Q: What does r2SCAN give for intermetallic BaFeZnGa2 (P4/mmm, tetragonal)?
A: The lowest magnon velocity is 180 km/s.

Task: estimate the r2SCAN result for La2Mg4FeRh (Amm2).
Answer: lowest magnon velocity 13 km/s

Q: What does r2SCAN give for lanthanum bismuth chromium oxide (LaBi3Cr4O12) (Pm, monoclinic)?
A: The lowest magnon velocity is 8.6 km/s.

Task: estimate the r2SCAN result for rhodium ruthenium tantalum oxide (RhRuTaO6) (P42nm, tetragonal).
Answer: lowest magnon velocity 5.8 km/s

Q: What does r2SCAN give for Ba2Pb2YCu3O8 (P2221)?
A: The lowest magnon velocity is 1.1 km/s.

Task: estimate the r2SCAN result for barium manganese zirconium selenide (Ba2MnZrSe5) (Cmc21, orthorhombic).
Answer: lowest magnon velocity 0.11 km/s

Task: estimate the r2SCAN result for intermetallic TiCoIn (Cmcm, orthorhombic).
Answer: lowest magnon velocity 19 km/s

Q: What does r2SCAN give for FFeMoO4 (C2/c, monoclinic)?
A: The lowest magnon velocity is 2.3 km/s.

Q: What does r2SCAN give for lanthanum cobalt oxide (La4Co3O9) (Pnma, orthorhombic)?
A: The lowest magnon velocity is 2.4 km/s.

Q: What does r2SCAN give for magnesium zinc vanadium oxide (Mg6ZnVO8) (P4/mmm, tetragonal)?
A: The lowest magnon velocity is 1.6 km/s.

Task: estimate the r2SCAN result for manganese copper arsenide (MnCuAs) (Pnma, orthorhombic).
Answer: lowest magnon velocity 17 km/s

Task: estimate the r2SCAN result for Li2TiVO4 (P2/m).
Answer: lowest magnon velocity 5.3 km/s